Simulation summary

When ScSi (Cmcm) (stoichiometric crystal) is calculated with r2SCAN + transition-state theory with r2SCAN vibrations (remark: this method missed its lab check on diffusion in compounds; a lower path may exist), the activation energy for net-transport (not tracer) diffusion of Sc along the b axis at 300 °C is 4.99 eV, the base-10 logarithm of the net-transport diffusion coefficient of scandium along [010], as distinct from its tracer value, in cm²/s at 100 °C is -66.7, the base-10 logarithm of the net-transport diffusion coefficient of scandium along [010], as distinct from its tracer value, in cm²/s at 300 °C is -43.2, the base-10 logarithm of the net-transport diffusion coefficient of scandium along [010], as distinct from its tracer value, in cm²/s at 400 °C is -36.7, the pre-exponential factor of the net-transport (non-tracer) diffusion coefficient of Sc along the b axis is 5 cm²/s and the activation volume ΔV* of the net-transport diffusion coefficient of Sc along b (not the tracer coefficient) is 1.45 atomic volumes.